DFT results

Q: What does DD-RSH-CAM give for Al2Te5 [No. 9] (lattice fixed to that of In2Te5)?
A: The calculated band gap is 1.39 eV.

Q: What does DFT-HSE06 give for LaZn2Ge2 [No. 12]?
A: The calculated band gap is 0.00 eV.